Relaxed structures from a DFT study of CH3CH2OH adsorbed on Ru(0001) precovered with 1.3 dmpd per nm²

They can include metastable forms and reference structures, such as a clean host or a free molecule. Learned potentials proposed many of the starting structures, and made any amorphous part.

A slab (C16H28ORu100), relaxed in rev-vdW-DF2 with the first 50 atoms held:
145
Lattice="13.5531 0 0 -6.7765 11.7373 0 0 0 25" pbc="T T F"
Ru 0 1.565 6
Ru 2.711 1.565 6
Ru 5.421 1.565 6
Ru 8.132 1.565 6
Ru 10.842 1.565 6
Ru -1.355 3.912 6
Ru 1.355 3.912 6
Ru 4.066 3.912 6
Ru 6.777 3.912 6
Ru 9.487 3.912 6
Ru -2.711 6.26 6
Ru 0 6.26 6
Ru 2.711 6.26 6
Ru 5.421 6.26 6
Ru 8.132 6.26 6
Ru -4.066 8.607 6
Ru -1.355 8.607 6
Ru 1.355 8.607 6
Ru 4.066 8.607 6
Ru 6.776 8.607 6
Ru -5.421 10.955 6
Ru -2.711 10.955 6
Ru 0 10.955 6
Ru 2.711 10.955 6
Ru 5.421 10.955 6
Ru 1.355 0.782 8.138
Ru 4.066 0.782 8.138
Ru 6.777 0.782 8.138
Ru 9.487 0.782 8.138
Ru 12.198 0.782 8.138
Ru 0 3.13 8.138
Ru 2.711 3.13 8.138
Ru 5.421 3.13 8.138
Ru 8.132 3.13 8.138
Ru 10.843 3.13 8.138
Ru -1.355 5.477 8.138
Ru 1.355 5.477 8.138
Ru 4.066 5.477 8.138
Ru 6.777 5.477 8.138
Ru 9.487 5.477 8.138
Ru -2.711 7.825 8.138
Ru 0 7.825 8.138
Ru 2.711 7.825 8.138
Ru 5.421 7.825 8.138
Ru 8.132 7.825 8.138
Ru -4.066 10.172 8.138
Ru -1.355 10.172 8.138
Ru 1.355 10.172 8.138
Ru 4.066 10.172 8.138
Ru 6.777 10.172 8.138
Ru 4.072 3.916 10.229
Ru -2.705 10.951 10.248
Ru -0.008 1.566 10.265
Ru 2.714 1.575 10.264
Ru 5.412 1.557 10.278
Ru 8.125 1.556 10.272
Ru 10.842 1.56 10.271
Ru -1.363 3.914 10.278
Ru 1.359 3.903 10.273
Ru 6.785 3.918 10.275
Ru 9.483 3.916 10.265
Ru -2.707 6.253 10.252
Ru -0.003 6.261 10.292
Ru 2.715 6.255 10.276
Ru 5.417 6.261 10.282
Ru 8.13 6.263 10.278
Ru -4.069 8.607 10.271
Ru -1.347 8.608 10.272
Ru 1.355 8.603 10.28
Ru 4.064 8.609 10.266
Ru 6.771 8.605 10.273
Ru -0.003 10.946 10.284
Ru 2.712 10.948 10.291
Ru 5.419 10.95 10.277
Ru -5.421 10.955 10.281
Ru 1.304 0.787 12.341
Ru 6.788 0.784 12.319
Ru 9.488 0.76 12.348
Ru 12.235 0.756 12.335
Ru 0.002 3.121 12.324
Ru 5.452 3.13 12.34
Ru 8.102 3.096 12.344
Ru 1.325 5.481 12.329
Ru 6.75 5.493 12.325
Ru -2.706 7.813 12.343
Ru 0.001 7.811 12.331
Ru 2.72 7.806 12.33
Ru 5.411 7.817 12.336
Ru -1.341 10.137 12.349
Ru 4.1 10.165 12.335
Ru 6.767 10.167 12.336
Ru 2.694 3.146 12.43
Ru 10.845 3.091 12.417
Ru -1.301 5.473 12.35
Ru 4.064 5.504 12.357
Ru 9.438 5.503 12.446
Ru 8.116 7.858 12.354
Ru -4.086 10.171 12.353
Ru 1.355 10.16 12.382
Ru 4.092 0.749 12.478
C 9.526 2.519 14.145
C 4.051 3.718 14.108
C -3.993 7.02 14.123
C -2.735 10.945 14.106
H 8.493 2.976 14.29
H 5.099 3.274 14.254
H -2.983 7.506 14.345
C 3.011 1.426 14.396
C 10.612 4.79 14.363
H -1.899 10.277 14.447
H -3.729 10.439 14.355
C 10.667 3.339 14.54
H 4.06 4.742 14.543
H -1.956 5.298 14.518
H 8.752 7.676 14.522
H 2.515 10.639 14.54
C 4.18 0.59 14.586
H 2.029 0.919 14.556
H 9.512 1.504 14.594
C 2.936 2.883 14.551
C 9.444 5.624 14.566
O 1.616 10.271 14.728
H -0.163 8.28 15.007
H 2.336 8.314 14.957
H 6.263 0.446 15.155
H 7.37 5.711 15.172
H 11.914 1.717 15.256
H 1.695 4.49 15.309
H -0.922 3.345 15.405
C 5.325 0.906 15.514
C 11.695 2.774 15.481
H 1.01 2.853 15.5
C 1.938 3.439 15.531
C 8.33 5.301 15.532
C 1.773 9.072 15.538
H 5.494 1.982 15.641
H 8.202 4.227 15.708
C 0.404 8.56 15.914
H 2.365 9.341 16.43
H 5.106 0.486 16.514
H 11.338 2.845 16.526
H 8.553 5.771 16.507
H 0.5 7.662 16.542
H -0.167 9.321 16.466
H 2.34 3.379 16.561

A slab (C16H28ORu100), relaxed in rev-vdW-DF2 with the first 50 atoms held:
145
Lattice="13.5531 0 0 -6.7765 11.7373 0 0 0 25" pbc="T T F"
Ru 0 1.565 6
Ru 2.711 1.565 6
Ru 5.421 1.565 6
Ru 8.132 1.565 6
Ru 10.842 1.565 6
Ru -1.355 3.912 6
Ru 1.355 3.912 6
Ru 4.066 3.912 6
Ru 6.777 3.912 6
Ru 9.487 3.912 6
Ru -2.711 6.26 6
Ru 0 6.26 6
Ru 2.711 6.26 6
Ru 5.421 6.26 6
Ru 8.132 6.26 6
Ru -4.066 8.607 6
Ru -1.355 8.607 6
Ru 1.355 8.607 6
Ru 4.066 8.607 6
Ru 6.776 8.607 6
Ru -5.421 10.955 6
Ru -2.711 10.955 6
Ru 0 10.955 6
Ru 2.711 10.955 6
Ru 5.421 10.955 6
Ru 1.355 0.782 8.138
Ru 4.066 0.782 8.138
Ru 6.777 0.782 8.138
Ru 9.487 0.782 8.138
Ru 12.198 0.782 8.138
Ru 0 3.13 8.138
Ru 2.711 3.13 8.138
Ru 5.421 3.13 8.138
Ru 8.132 3.13 8.138
Ru 10.843 3.13 8.138
Ru -1.355 5.477 8.138
Ru 1.355 5.477 8.138
Ru 4.066 5.477 8.138
Ru 6.777 5.477 8.138
Ru 9.487 5.477 8.138
Ru -2.711 7.825 8.138
Ru 0 7.825 8.138
Ru 2.711 7.825 8.138
Ru 5.421 7.825 8.138
Ru 8.132 7.825 8.138
Ru -4.066 10.172 8.138
Ru -1.355 10.172 8.138
Ru 1.355 10.172 8.138
Ru 4.066 10.172 8.138
Ru 6.777 10.172 8.138
Ru 2.702 1.564 10.25
Ru 2.708 6.253 10.226
Ru 6.778 8.604 10.248
Ru 0.008 10.946 10.232
Ru -0.003 1.569 10.271
Ru 5.431 1.56 10.265
Ru 8.129 1.565 10.27
Ru 10.845 1.568 10.278
Ru -1.36 3.914 10.276
Ru 1.344 3.924 10.273
Ru 4.072 3.902 10.29
Ru 6.777 3.918 10.276
Ru 9.49 3.914 10.274
Ru -2.712 6.262 10.274
Ru 0.006 6.262 10.28
Ru 5.422 6.275 10.28
Ru 8.133 6.263 10.281
Ru -4.062 8.609 10.28
Ru -1.361 8.599 10.275
Ru 1.361 8.605 10.28
Ru 4.062 8.6 10.265
Ru -5.422 10.965 10.279
Ru -2.709 10.968 10.281
Ru 2.708 10.956 10.271
Ru 5.42 10.95 10.281
Ru 9.522 0.797 12.328
Ru 12.201 0.785 12.335
Ru -0.028 3.139 12.318
Ru 10.838 3.103 12.333
Ru 5.45 3.165 12.347
Ru 8.161 3.154 12.333
Ru 6.793 5.432 12.333
Ru 1.35 5.469 12.338
Ru 4.078 5.457 12.337
Ru 9.473 5.475 12.33
Ru -2.719 7.845 12.327
Ru -0.011 7.833 12.316
Ru -4.037 10.148 12.321
Ru -1.356 10.146 12.348
Ru 1.366 10.183 12.333
Ru 4.041 10.214 12.345
Ru 1.309 0.778 12.362
Ru 6.81 0.789 12.42
Ru 2.677 3.141 12.354
Ru -1.357 5.49 12.378
Ru 2.684 7.833 12.431
Ru 8.172 7.813 12.365
Ru 6.798 10.201 12.362
Ru 4.028 0.785 12.464
Ru 5.463 7.82 12.475
C 2.698 1.619 14.087
C 2.872 6.407 14.122
C 6.779 8.638 14.095
C -0.171 11.162 14.155
H 2.728 2.748 14.314
H 3.783 5.729 14.264
H 6.739 9.755 14.345
H -1.081 10.492 14.292
C 5.15 1.477 14.351
H 7.771 8.237 14.442
C 4.338 8.454 14.383
C 6.454 0.829 14.531
H 1.719 1.224 14.467
H 5.187 2.592 14.483
C 3.035 7.798 14.547
H 4.295 9.563 14.532
C 3.857 0.864 14.582
H -1.3 4.283 14.596
H 1.991 5.889 14.557
C 5.64 7.85 14.587
H 0.706 10.655 14.595
O -1.311 5.265 14.697
H 10.17 5.454 14.957
H -2.317 7.728 14.979
H 6.755 6.093 15.177
H -3.969 10.814 15.201
H 8.467 1.068 15.292
H 7.502 2.562 15.287
H 1.025 8.083 15.306
C 7.456 1.473 15.456
C -2.448 5.641 15.524
C 5.918 6.716 15.54
C 2.06 8.384 15.536
H 2.119 9.483 15.535
C -3.173 11.486 15.564
H 5.052 6.064 15.701
H -2.281 10.883 15.771
C -2.316 7.1 15.889
H -2.445 4.997 16.419
H -1.38 7.288 16.438
H 3.27 0.185 16.523
H 7.173 1.3 16.512
H 6.205 7.135 16.522
H -3.166 7.408 16.517
H 2.303 8.041 16.559

A slab (C16H28ORu100), relaxed in rev-vdW-DF2 with the first 50 atoms held:
145
Lattice="13.5531 0 0 -6.7765 11.7373 0 0 0 25" pbc="T T F"
Ru 0 1.565 6
Ru 2.711 1.565 6
Ru 5.421 1.565 6
Ru 8.132 1.565 6
Ru 10.842 1.565 6
Ru -1.355 3.912 6
Ru 1.355 3.912 6
Ru 4.066 3.912 6
Ru 6.777 3.912 6
Ru 9.487 3.912 6
Ru -2.711 6.26 6
Ru 0 6.26 6
Ru 2.711 6.26 6
Ru 5.421 6.26 6
Ru 8.132 6.26 6
Ru -4.066 8.607 6
Ru -1.355 8.607 6
Ru 1.355 8.607 6
Ru 4.066 8.607 6
Ru 6.776 8.607 6
Ru -5.421 10.955 6
Ru -2.711 10.955 6
Ru 0 10.955 6
Ru 2.711 10.955 6
Ru 5.421 10.955 6
Ru 1.355 0.782 8.138
Ru 4.066 0.782 8.138
Ru 6.777 0.782 8.138
Ru 9.487 0.782 8.138
Ru 12.198 0.782 8.138
Ru 0 3.13 8.138
Ru 2.711 3.13 8.138
Ru 5.421 3.13 8.138
Ru 8.132 3.13 8.138
Ru 10.843 3.13 8.138
Ru -1.355 5.477 8.138
Ru 1.355 5.477 8.138
Ru 4.066 5.477 8.138
Ru 6.777 5.477 8.138
Ru 9.487 5.477 8.138
Ru -2.711 7.825 8.138
Ru 0 7.825 8.138
Ru 2.711 7.825 8.138
Ru 5.421 7.825 8.138
Ru 8.132 7.825 8.138
Ru -4.066 10.172 8.138
Ru -1.355 10.172 8.138
Ru 1.355 10.172 8.138
Ru 4.066 10.172 8.138
Ru 6.777 10.172 8.138
Ru 5.425 6.255 10.225
Ru -5.429 10.944 10.232
Ru 0.004 1.567 10.27
Ru 2.702 1.561 10.264
Ru 5.432 1.564 10.251
Ru 8.135 1.567 10.273
Ru 10.842 1.568 10.276
Ru -1.359 3.915 10.286
Ru 1.354 3.921 10.271
Ru 4.06 3.902 10.29
Ru 6.785 3.92 10.28
Ru 9.491 3.913 10.261
Ru -2.707 6.262 10.274
Ru 0 6.266 10.285
Ru 2.711 6.274 10.283
Ru 8.126 6.258 10.279
Ru -4.059 8.599 10.281
Ru -1.358 8.61 10.269
Ru 1.352 8.604 10.252
Ru 4.073 8.599 10.265
Ru 6.769 8.607 10.276
Ru -2.713 10.968 10.28
Ru 0 10.967 10.28
Ru 2.712 10.951 10.281
Ru 5.424 10.953 10.272
Ru 9.493 0.785 12.333
Ru 12.169 0.799 12.328
Ru -0.013 3.136 12.323
Ru 10.837 3.102 12.332
Ru 2.681 3.164 12.346
Ru 8.177 3.159 12.329
Ru 1.366 5.432 12.327
Ru 4.058 5.457 12.339
Ru 6.809 5.465 12.349
Ru 9.476 5.486 12.328
Ru -2.712 7.844 12.326
Ru 8.157 7.811 12.321
Ru -4.054 10.144 12.347
Ru -1.379 10.148 12.318
Ru 4.091 10.213 12.345
Ru 6.767 10.186 12.337
Ru 1.328 0.791 12.42
Ru 6.83 0.773 12.365
Ru 5.451 3.142 12.356
Ru -1.355 5.482 12.377
Ru -0.027 7.837 12.354
Ru 5.457 7.832 12.429
Ru 1.338 10.202 12.361
Ru 4.11 0.782 12.463
Ru 2.678 7.825 12.477
C 5.444 1.615 14.083
C 5.256 6.398 14.117
C 1.351 8.635 14.103
C -5.24 11.144 14.137
H 5.409 2.744 14.313
H 4.344 5.719 14.258
H -4.329 10.47 14.278
C 2.994 1.46 14.356
H 0.357 8.232 14.443
C 3.789 8.441 14.389
H 1.392 9.747 14.361
C 1.691 0.806 14.532
H 6.427 1.226 14.461
H 2.952 2.573 14.494
C 5.094 7.786 14.548
H 3.833 9.549 14.541
C 4.292 0.852 14.58
H -1.352 4.279 14.578
H 6.135 5.877 14.554
C 2.487 7.837 14.587
H -6.116 10.634 14.578
O -1.329 5.258 14.708
H 10.152 5.476 14.952
H -2.318 7.736 14.987
H 1.334 6.105 15.183
H -1.412 10.814 15.189
H -0.318 1.045 15.304
H 0.668 2.528 15.338
H 7.102 8.066 15.318
C 0.697 1.434 15.476
C -2.469 5.649 15.525
C 2.199 6.697 15.53
C 6.066 8.368 15.542
H 6.01 9.468 15.541
C -2.223 11.468 15.553
H 3.05 6.019 15.665
H -3.106 10.846 15.744
C -2.32 7.105 15.895
H -2.481 5.003 16.419
H -1.385 7.283 16.447
H 4.872 0.16 16.52
H 0.981 1.23 16.527
H 1.946 7.111 16.524
H -3.168 7.42 16.522
H 5.816 8.027 16.565
